[HSE06 on r²SCAN geometries] underdense amorphous InGaZnO4 of density 5.53 g/cm³, In atom (neighbours O at 2.08, 2.13, 2.14, 2.25, 2.27 and 2.36 Å; nearest metal Ga at 2.79 Å; 4.49 Å from the defect) at an O vacancy (charge +1; the missing O was bonded to 2 In and 2 Zn; nearest metals In at 1.9 Å, In at 2.2 Å, Zn at 2.4 Å, Zn at 3.1 Å and Zn at 3.6 Å) (remark: a learned potential made the glass; this form is never the stable one in HSE06): s-like net spin within the atom's PAW radius = 0.003 electrons, α minus β p-electron population in the atom's PAW sphere = 0.000 electrons, atomic d spin population ρd within the PAW radius = 0.001 electrons